Calculated properties

Formula  Space group  Case  Method  Remark  Result
HgCd3S3Te  P3m1  -  DFT (PBEsol)  -  theoretical density 5.813 g/cm³; average nearest-neighbor distance ⟨dNN⟩ 2.568 Å; unit-cell parameter a 4.249 Å; c-axis lattice parameter 13.92 Å; mean bond length between the Cd site and its 4 nearest neighbours 2.622 Å
H4FeO2Br2  C2/m  ferromagnetic alignment  WC  -  largest on-site spin moment 3.243 Bohr magnetons
TiFe3Al2  P4/mmm  -  DFT (r2SCAN)  doubtful  heat of formation -0.22 eV atom⁻¹
Ni2FeTaO6  R3  -  PET-OMat-S (machine-learned potential)  -  Voigt–Reuss–Hill shear modulus 80.08 GPa; Young's modulus (Voigt–Reuss–Hill average) 209.2 GPa; C11 298.6 GPa; C12 132.4 GPa; C13 123.5 GPa; C33 266.9 GPa